Crystal	Symmetry	Case	Method	Remark	Summed spin population Σρ(C) [electrons]	Summed spin population Σρ(Fe) [electrons]	Summed spin population Σρ(Si) [electrons]
4H-carborundum	#186	point defect Fe$_{Si}$, polytype: 4H, defect charge: +1, total spin: 3/2, Si site: hexagonal, approx. defect point group: C3v	DD-PBE0 on HSE06 geometries	the ground state is unsure	-0.22	3.01	0.21